Crystal & Symmetry & Case & Functional & Remark & Computed minimum vertical band gap [eV] \\
\hline
SrPdSe & I41md, tetragonal & on the lattice of SrPdTe & DFT (r2SCAN) & doubtful: the gap is so narrow that the bands may be crossed or inverted & 0.395 \\
Sr3MoO6 & P21/c, monoclinic & - & B3LYP & - & 4.212 \\